Computed values

Formula & Space group & Case & Functional & Remark & Result \\
\hline
wurtzite ZnO & P63mc & N on O's site, neutral, 1 unpaired electron, 1e20 defects/cm³ & r2SCAN + T-matrix and Boltzmann transport & this method missed its lab check; leaves out scattering by the defect's spin or reorientation; the change in the bonds probably reaches beyond the atoms calculated & mean phonon-defect scattering rate τ⁻¹ at 1.5 THz from the force-constant perturbation V$_K$ alone 2.2 ns⁻¹; mean phonon-defect scattering rate τ⁻¹ at 2 THz from the force-constant perturbation V$_K$ alone 6.0 ns⁻¹; mean phonon-defect scattering rate τ⁻¹ at 3 THz from the force-constant perturbation V$_K$ alone 16 ns⁻¹; mean phonon-defect scattering rate τ⁻¹ at 4 THz from the force-constant perturbation V$_K$ alone 13 ns⁻¹ \\
ZnInGaO4 & R3m & interstitial Fe, ordered model, charge +3, 5 unpaired electrons, no free-carrier scattering, 1e20 defects/cm³ & r2SCAN + T-matrix and Boltzmann transport & this method missed its lab check on dopants that give free carriers; the defect's scattering is probably a little low; leaves out scattering by the defect's spin or reorientation; the real, disordered material conducts heat much less well & mean phonon-defect scattering rate τ⁻¹ at 1.5 THz from the force-constant perturbation V$_K$ alone 8.2 ns⁻¹ \\
zincblende Ge$_{0.5}$Si$_{0.5}$ & - & point defect S$_\text{Ge}$, ordered approximant, 1×10²⁶ neutral defects/m³ & r2SCAN + T-matrix and Boltzmann transport & this method missed its lab check; rough, as its electronic state depends on the k-points; the real, disordered material conducts heat much less well; rough, as a distortion around the defect is nearly unstable; sensitive to a small gap between the defect's levels & mean phonon-defect scattering rate τ⁻¹ at 0.5 THz from the force-constant perturbation V$_K$ alone 1.9 ns⁻¹; mean phonon-defect scattering rate τ⁻¹ at 1 THz from the force-constant perturbation V$_K$ alone 140 ns⁻¹; mean phonon-defect scattering rate τ⁻¹ at 1.5 THz from the force-constant perturbation V$_K$ alone 310 ns⁻¹; mean phonon-defect scattering rate τ⁻¹ at 2 THz from the force-constant perturbation V$_K$ alone 110 ns⁻¹; mean phonon-defect scattering rate τ⁻¹ at 3 THz from the force-constant perturbation V$_K$ alone 95 ns⁻¹; mean phonon-defect scattering rate τ⁻¹ at 4 THz from the force-constant perturbation V$_K$ alone 89 ns⁻¹ \\
2H-AlN & - & point defect Co$_\text{Al}$, 1 × 10^20 defects per cm^3, each with charge +1 and 5 unpaired electrons, no phonon scattering by free carriers & HSE06 (partly with r2SCAN force constants) + T-matrix and Boltzmann transport & the same calculation in r2SCAN missed its lab check on dopants that give free carriers; the defect's scattering is probably a little low; leaves out scattering by the defect's spin or reorientation & mean phonon-defect scattering rate τ⁻¹ at 2 THz from the force-constant perturbation V$_K$ alone 0.082 ns⁻¹; mean phonon-defect scattering rate τ⁻¹ at 3 THz from the force-constant perturbation V$_K$ alone 0.38 ns⁻¹; mean phonon-defect scattering rate τ⁻¹ at 4 THz from the force-constant perturbation V$_K$ alone 1.1 ns⁻¹; mean phonon-defect scattering rate τ⁻¹ at 6 THz from the force-constant perturbation V$_K$ alone 4.8 ns⁻¹; mean phonon-defect scattering rate τ⁻¹ at 8 THz from the force-constant perturbation V$_K$ alone 23 ns⁻¹; mean phonon-defect scattering rate τ⁻¹ at 12 THz from the force-constant perturbation V$_K$ alone 39 ns⁻¹ \\
4H-SiC & P63mc & Re on C's site, 4H polytype, quasi-cubic (k) C site, charge +3, Re relaxed off the site, no free-carrier scattering, 1e20 defects/cm³ & PBEsol (partly with r2SCAN force constants) + T-matrix and Boltzmann transport & the same calculation in r2SCAN missed its lab check on dopants that give free carriers; the defect's scattering is probably a little low; from a small supercell, whose images affect the defect strongly & mean phonon-defect scattering rate τ⁻¹ at 2 THz from the force-constant perturbation V$_K$ alone 0.34 ns⁻¹; mean phonon-defect scattering rate τ⁻¹ at 3 THz from the force-constant perturbation V$_K$ alone 1.9 ns⁻¹; mean phonon-defect scattering rate τ⁻¹ at 4 THz from the force-constant perturbation V$_K$ alone 7.7 ns⁻¹; mean phonon-defect scattering rate τ⁻¹ at 6 THz from the force-constant perturbation V$_K$ alone 130 ns⁻¹; mean phonon-defect scattering rate τ⁻¹ at 8 THz from the force-constant perturbation V$_K$ alone 160 ns⁻¹; mean phonon-defect scattering rate τ⁻¹ at 12 THz from the force-constant perturbation V$_K$ alone 200 ns⁻¹ \\
zincblende GaAs & - & point defect Pt$_\text{i}$, 1 × 10²⁰ neutral defects per cubic centimeter & HSE06 (partly with r2SCAN force constants) + T-matrix and Boltzmann transport & the same calculation in r2SCAN missed its lab check; rough, as an atom is too loosely held to be harmonic & mean phonon-defect scattering rate τ⁻¹ at 0.5 THz from the force-constant perturbation V$_K$ alone 0.13 ns⁻¹; mean phonon-defect scattering rate τ⁻¹ at 1 THz from the force-constant perturbation V$_K$ alone 5.4 ns⁻¹; mean phonon-defect scattering rate τ⁻¹ at 1.5 THz from the force-constant perturbation V$_K$ alone 150 ns⁻¹; mean phonon-defect scattering rate τ⁻¹ at 2 THz from the force-constant perturbation V$_K$ alone 64 ns⁻¹; mean phonon-defect scattering rate τ⁻¹ at 3 THz from the force-constant perturbation V$_K$ alone 87 ns⁻¹; mean phonon-defect scattering rate τ⁻¹ at 4 THz from the force-constant perturbation V$_K$ alone 51 ns⁻¹ \\
alpha-Ga$_2$O$_3$ & No. 167 & point defect Fe$_\text{Ga}$, 1 × 10^20 defects per cm^3, each with charge +2 and 3 unpaired electrons, no phonon scattering by free carriers & HSE06 (partly with r2SCAN force constants) + T-matrix and Boltzmann transport & the same calculation in r2SCAN missed its lab check on dopants that give free carriers; the defect's scattering is probably a little low; leaves out scattering by the defect's spin or reorientation & mean phonon-defect scattering rate τ⁻¹ at 1.5 THz from the force-constant perturbation V$_K$ alone 1.9 ns⁻¹; mean phonon-defect scattering rate τ⁻¹ at 2 THz from the force-constant perturbation V$_K$ alone 7.8 ns⁻¹; mean phonon-defect scattering rate τ⁻¹ at 3 THz from the force-constant perturbation V$_K$ alone 87 ns⁻¹; mean phonon-defect scattering rate τ⁻¹ at 4 THz from the force-constant perturbation V$_K$ alone 74 ns⁻¹; mean phonon-defect scattering rate τ⁻¹ at 6 THz from the force-constant perturbation V$_K$ alone 82 ns⁻¹; mean phonon-defect scattering rate τ⁻¹ at 8 THz from the force-constant perturbation V$_K$ alone 110 ns⁻¹ \\
C & Fd-3m & La on C's site, neutral, 1 unpaired electron, 1e20 defects/cm³ & HSE06 (partly with r2SCAN force constants) + T-matrix and Boltzmann transport & the same calculation in r2SCAN missed its lab check; leaves out scattering by the defect's spin or reorientation; rough, as its electronic state depends on the k-points; the force constants are rough & mean phonon-defect scattering rate τ⁻¹ at 4 THz from the force-constant perturbation V$_K$ alone 0.84 ns⁻¹; mean phonon-defect scattering rate τ⁻¹ at 6 THz from the force-constant perturbation V$_K$ alone 4.9 ns⁻¹; mean phonon-defect scattering rate τ⁻¹ at 8 THz from the force-constant perturbation V$_K$ alone 21 ns⁻¹; mean phonon-defect scattering rate τ⁻¹ at 12 THz from the force-constant perturbation V$_K$ alone 290 ns⁻¹; mean phonon-defect scattering rate τ⁻¹ at 16 THz from the force-constant perturbation V$_K$ alone 200 ns⁻¹; mean phonon-defect scattering rate τ⁻¹ at 24 THz from the force-constant perturbation V$_K$ alone 150 ns⁻¹ \\
bixbyite In$_2$O$_3$ & - & point defect Na$_\text{In}$, In site with C2 symmetry, charge state -2, free-carrier scattering neglected, defect concentration 1 × 10²⁰ cm⁻³ & PBEsol (partly with r2SCAN force constants) + T-matrix and Boltzmann transport & the same calculation in r2SCAN missed its lab check on dopants that give free carriers; the defect's scattering is probably a little low; the change in the bonds probably reaches beyond the atoms calculated & mean phonon-defect scattering rate τ⁻¹ at 0.5 THz from the force-constant perturbation V$_K$ alone 0.021 ns⁻¹; mean phonon-defect scattering rate τ⁻¹ at 1 THz from the force-constant perturbation V$_K$ alone 0.35 ns⁻¹; mean phonon-defect scattering rate τ⁻¹ at 1.5 THz from the force-constant perturbation V$_K$ alone 2.2 ns⁻¹; mean phonon-defect scattering rate τ⁻¹ at 2 THz from the force-constant perturbation V$_K$ alone 18 ns⁻¹; mean phonon-defect scattering rate τ⁻¹ at 3 THz from the force-constant perturbation V$_K$ alone 66 ns⁻¹; mean phonon-defect scattering rate τ⁻¹ at 4 THz from the force-constant perturbation V$_K$ alone 74 ns⁻¹ \\
wurtzite InN & P63mc & interstitial Fe, charge +2, 4 unpaired electrons, no free-carrier scattering, 1e20 defects/cm³ & PBEsol (partly with r2SCAN force constants) + T-matrix and Boltzmann transport & the same calculation in r2SCAN missed its lab check on dopants that give free carriers; the defect's scattering is probably a little low; leaves out scattering by the defect's spin or reorientation; the host's gap nearly or wholly closes in this functional & mean phonon-defect scattering rate τ⁻¹ at 0.5 THz from the force-constant perturbation V$_K$ alone 0.013 ns⁻¹; mean phonon-defect scattering rate τ⁻¹ at 1 THz from the force-constant perturbation V$_K$ alone 0.27 ns⁻¹; mean phonon-defect scattering rate τ⁻¹ at 1.5 THz from the force-constant perturbation V$_K$ alone 2.0 ns⁻¹; mean phonon-defect scattering rate τ⁻¹ at 2 THz from the force-constant perturbation V$_K$ alone 13 ns⁻¹; mean phonon-defect scattering rate τ⁻¹ at 3 THz from the force-constant perturbation V$_K$ alone 77 ns⁻¹; mean phonon-defect scattering rate τ⁻¹ at 4 THz from the force-constant perturbation V$_K$ alone 76 ns⁻¹ \\
MgO & No. 225 & point defect Sb$_\text{Mg}$, defect charge -1, concentration 1e20 cm⁻³, carrier-phonon scattering not included & PBEsol (partly with r2SCAN force constants) + T-matrix and Boltzmann transport & the same calculation in r2SCAN missed its lab check on dopants that give free carriers; the defect's scattering is probably a little low & mean phonon-defect scattering rate τ⁻¹ at 2 THz from the force-constant perturbation V$_K$ alone 190 ns⁻¹; mean phonon-defect scattering rate τ⁻¹ at 3 THz from the force-constant perturbation V$_K$ alone 560 ns⁻¹; mean phonon-defect scattering rate τ⁻¹ at 4 THz from the force-constant perturbation V$_K$ alone 520 ns⁻¹; mean phonon-defect scattering rate τ⁻¹ at 6 THz from the force-constant perturbation V$_K$ alone 310 ns⁻¹; mean phonon-defect scattering rate τ⁻¹ at 8 THz from the force-constant perturbation V$_K$ alone 230 ns⁻¹; mean phonon-defect scattering rate τ⁻¹ at 12 THz from the force-constant perturbation V$_K$ alone 280 ns⁻¹ \\
hexagonal GaN & - & point defect P$_\text{i}$, charge state q = 0, spin S = 1/2, defect density 1×10²⁰ cm⁻³ & HSE06 (partly with r2SCAN force constants) + T-matrix and Boltzmann transport & the same calculation in r2SCAN missed its lab check; leaves out scattering by the defect's spin or reorientation; from a small supercell, whose images affect the defect strongly & mean phonon-defect scattering rate τ⁻¹ at 1 THz from the force-constant perturbation V$_K$ alone 0.17 ns⁻¹; mean phonon-defect scattering rate τ⁻¹ at 1.5 THz from the force-constant perturbation V$_K$ alone 0.96 ns⁻¹; mean phonon-defect scattering rate τ⁻¹ at 2 THz from the force-constant perturbation V$_K$ alone 3.7 ns⁻¹; mean phonon-defect scattering rate τ⁻¹ at 3 THz from the force-constant perturbation V$_K$ alone 36 ns⁻¹; mean phonon-defect scattering rate τ⁻¹ at 4 THz from the force-constant perturbation V$_K$ alone 130 ns⁻¹; mean phonon-defect scattering rate τ⁻¹ at 6 THz from the force-constant perturbation V$_K$ alone 83 ns⁻¹ \\